First-principles data

system of one H atom and an unsupported 1H-MoS2 monolayer with one vacant S site in its upper face by transition-state theory on RPBE-D3(0) on r2SCAN+rVV10 geometries (remark: not checked against measurements; rough, by a factor of ten or more; no tunnelling) -> decadic log of the permeation rate constant (s⁻¹) from the landing site, approach from above, 25 °C -21.3, decadic log of the permeation rate constant (s⁻¹) from the landing site, approach from above, 400 °C -2.2
system of one Ar atom and an unsupported 1H-MoSe2 monolayer with one vacant Se site in its upper face by transition-state theory on RPBE-D3(0) on r2SCAN+rVV10 geometries (remark: not checked against measurements; bonds of the sheet break open; new bonds form within the sheet; rough, by a factor of ten or more; no tunnelling) -> base-10 logarithm of the membrane-crossing rate per opening in s⁻¹ from the gas phase at 1 bar and 25 °C -137.8, base-10 logarithm of the membrane-crossing rate per opening in s⁻¹ from the gas phase at 1 bar and 400 °C -57.7